Compound  Space group  Functional  Result
RaBaSrSe3  C2/m  HSE  D_calc 5.337 g/cm^3; average nearest-neighbor distance 3.243 Å; unit-cell parameter a 24.21 Å; cell parameter along the b axis 4.651 Å; lattice parameter c 8.065 Å; angle between the a and c axes of the conventional cell 109.5 degrees
LaScGa₂  P4/mmm, No. 123  r²SCAN  D_calc 5.977 g/cm^3; average nearest-neighbor distance 2.997 Å; unit-cell parameter a 3.550 Å; lattice parameter c 7.126 Å; Ga-site bond length averaged over the 13 nearest neighbours 3.218 Å
ordered Mg₀.₅Cd₀.₅Be₂Te₃  P3m1, No. 156  r²SCAN  D_calc 4.932 g/cm^3; average nearest-neighbor distance 2.500 Å; unit-cell parameter a 4.173 Å; lattice parameter c 20.95 Å; Be-site bond length averaged over the 4 nearest neighbours 2.506 Å
PbGe₂Si₅  P3m1, No. 156  r²SCAN  D_calc 4.484 g/cm^3; average nearest-neighbor distance 2.415 Å; unit-cell parameter a 3.972 Å; lattice parameter c 13.36 Å; Pb-site bond length averaged over the 4 nearest neighbours 2.635 Å
CaPd2Sb  R-3m  r²SCAN  D_calc 7.194 g/cm^3; average nearest-neighbor distance 2.753 Å; unit-cell parameter a 4.589 Å; lattice parameter c 14.22 Å; Ca-site bond length averaged over the 14 nearest neighbours 3.320 Å
Ga₃B₂NSb₄  R3m, No. 160  r²SCAN  D_calc 5.849 g/cm^3; average nearest-neighbor distance 2.243 Å; unit-cell parameter a 3.858 Å; lattice parameter c 48.37 Å
In₂S₂Se  Imm2, No. 44  r²SCAN  D_calc 4.452 g/cm^3; average nearest-neighbor distance 2.516 Å; unit-cell parameter a 3.981 Å; cell parameter along the b axis 12.35 Å; lattice parameter c 5.653 Å; In-site bond length averaged over the 4 nearest neighbours 2.519 Å
SnAu2Sb  Pm  r²SCAN  D_calc 11.71 g/cm^3; average nearest-neighbor distance 2.819 Å; unit-cell parameter a 4.144 Å; cell parameter along the b axis 3.955 Å; lattice parameter c 5.652 Å; angle between the a and c axes of the conventional cell 103.8 degrees
Hf3ZrGa2C2  P3m1  r²SCAN  D_calc 9.996 g/cm^3; average nearest-neighbor distance 2.437 Å; unit-cell parameter a 3.292 Å; lattice parameter c 13.99 Å; Ga-site bond length averaged over the 12 nearest neighbours 3.117 Å
La₂OTe₂  Ibam, No. 72  r²SCAN  D_calc 6.399 g/cm^3; average nearest-neighbor distance 2.771 Å; unit-cell parameter a 6.900 Å; cell parameter along the b axis 13.04 Å; lattice parameter c 6.336 Å; mean nearest-neighbour (NN) distance of tellurium for a coordination number of 7 3.365 Å
CdBe2S2Se  Imm2  r²SCAN  D_calc 4.135 g/cm^3; average nearest-neighbor distance 2.201 Å; unit-cell parameter a 3.650 Å; cell parameter along the b axis 11.31 Å; lattice parameter c 5.323 Å; Be-site bond length averaged over the 4 nearest neighbours 2.170 Å
PtAgC₄N₄  Cmcm, No. 63  r2SCAN+D3(BJ)  D_calc 3.795 g/cm^3; average nearest-neighbor distance 1.333 Å; unit-cell parameter a 10.46 Å; Pt-site bond length averaged over the 4 nearest neighbours 1.974 Å